Relaxed structures from a DFT study of an interstitial O2 molecule in amorphous In-Ga-Zn oxide (In:Ga:Zn = 2:1:3)

They can include metastable forms and reference structures, such as a clean host or a free molecule. Learned potentials proposed many of the starting structures, and made any amorphous part.

A periodic cell (Ga12In24O92Zn36, charge -2), relaxed in HSE06:
164
Lattice="12.6289 0 0 0 12.6289 0 0 0 12.6289" pbc="T T T"
O 8.088 2.728 0.104
O 5.549 8.973 0.255
O 10.315 4.787 0.514
Zn 4.215 5.635 0.541
O 5.669 4.36 0.709
Zn 11.806 11.912 0.69
O 0.105 6.852 0.779
O 7.62 7.064 0.752
O 4.516 11.744 0.846
O 0.744 0.491 0.927
O 0.62 3.625 0.89
O 9.456 10.077 0.913
Zn 8.791 1.286 1.083
Zn 11.31 8.946 1.117
In 6.527 11.352 1.251
Zn 8.908 5.835 1.535
Zn 4.661 0.94 1.782
Zn 1.483 2.171 1.839
O 1.965 10.178 1.771
In 11.451 3.649 1.938
In 1.381 5.591 1.878
In 6.005 8.052 2.142
Zn 1.928 12.074 2.13
O 4.632 6.531 2.178
O 8.194 12.51 2.302
O 6.223 2.028 2.351
Ga 6.265 3.87 2.382
O 10.963 11.745 2.435
Ga 9.267 10.979 2.513
O 10.048 2.278 2.641
O 7.16 9.788 2.569
O 2.927 1.206 2.765
O 7.891 4.626 2.835
O 9.685 6.817 2.961
O 11.72 8.874 2.992
O 2.514 4.277 3.123
Ga 2.508 8.981 3.101
O 5.623 12.109 3.099
O 12.347 5.093 3.165
O 0.136 2.359 3.272
Zn 11.583 6.882 3.253
O 2.12 7.162 3.284
O 4.317 9.225 3.318
In 11.482 0.769 3.488
O 0.652 12.107 3.656
Zn 9.071 3.4 3.945
O 5.101 4.108 3.851
In 6.937 0.807 3.959
Zn 3.835 2.588 4.015
In 3.823 5.852 3.964
O 6.682 7.623 4.083
Zn 12.56 10.335 4.131
Ga 4.885 10.797 4.066
O 9.201 10.318 4.204
In 8.282 6.247 4.406
Ga 7.648 9.244 4.365
In 0.962 3.889 4.569
Zn 10.557 8.666 4.748
O 1.609 9.409 4.707
In 1.956 0.449 4.859
O 3.456 11.63 4.854
O 5.155 1.557 5.146
O 7.761 2.48 5.063
O 9.712 4.754 5.226
O 11.911 7.019 5.248
O 6.176 10.109 5.313
O 11.056 0.451 5.45
O 2.29 2.386 5.442
O 8.85 8.057 5.442
Zn 6.038 3.563 5.532
O 1.995 5.49 5.646
In 1.294 7.503 5.597
O 7.968 12.504 5.591
O 7.096 5.198 5.797
O 11.509 10.02 5.81
Zn 9.952 11.393 5.799
O 4.542 6.392 5.886
O 12.113 3.381 5.958
Zn 11.402 5.288 6.038
Zn 5.181 8.433 5.996
In 2.653 10.599 6.475
Ga 8.073 1.482 6.628
O 1.272 12.152 6.619
Ga 11.386 1.824 6.653
O 3.406 8.725 6.653
Zn 8.646 4.577 6.832
Zn 6.297 6.407 6.997
In 6.875 11.26 7.031
In 4.67 1.094 7.096
O 4.841 3.442 7.185
In 3.437 5.13 7.205
O 8.904 10.464 7.222
Zn 1.651 2.398 7.344
O 9.741 1.64 7.399
O 6.657 8.295 7.442
Zn 8.726 8.404 7.352
O 4.668 11.508 7.413
Zn 11.928 9.123 7.509
O 0.907 7.905 7.648
O 6.691 0.746 7.731
O 7.867 3.225 7.901
O 8.727 6.211 7.946
O 11.659 5.478 7.975
O 12.594 1.653 8.096
O 3.039 1.319 8.308
O 1.976 4.074 8.323
Zn 2.787 8.43 8.502
O 10.443 8.229 8.618
In 0.599 12.089 8.616
O 5.796 5.661 8.706
O 2.294 10.669 8.695
Ga 10.344 6.401 8.818
In 6.103 3.568 8.918
In 0.813 6.015 8.932
O 2.914 6.485 8.914
O 11.911 10.503 8.921
Zn 8.896 2.078 9.133
O 7.057 10.81 9.126
Zn 9.223 10.875 9.053
Ga 4.071 11.012 9.118
Zn 6.419 8.936 9.316
Zn 7.607 6.138 9.525
Zn 3.049 2.724 9.648
O 4.465 9.238 9.596
Zn 12.447 2.937 9.708
O 9.169 0.147 9.799
Zn 4.294 5.681 10.04
O 6.901 2.033 10.193
In 6.905 12.586 10.198
O 4.796 12.215 10.291
O 12.346 0.221 10.42
O 10.446 2.595 10.373
O 4.532 3.718 10.353
O 9.938 5.68 10.475
O 0.111 7.445 10.499
O 7.396 7.763 10.531
In 11.476 9.22 10.546
O 0.092 4.742 10.569
Ga 10.645 0.754 10.754
O 1.516 2.394 10.8
O 9.545 10.114 10.786
O 7.309 4.701 10.883
Zn 4.342 8.542 11.428
In 9.185 3.949 11.504
O 4.795 6.645 11.58
Zn 1.133 0.725 11.665
O 2.332 11.788 11.68
Zn 1.445 4.032 11.808
In 11.497 6.13 11.828
O 2.494 8.801 11.849
Ga 4.034 12.511 11.919
In 6.06 2.847 11.961
Zn 6.632 6.229 11.964
Zn 1.468 7.249 11.99
In 8.513 8.611 12.124
Zn 9.126 11.457 12.126
O 10.533 7.991 12.181
O 7.42 12.367 12.225
O 6.652 9.773 12.408
O 12.439 10.209 12.419
O 10.336 0.369 12.528
O 4.428 1.606 12.476
Ga 1.694 10.254 12.538
O 2.387 5.553 12.592
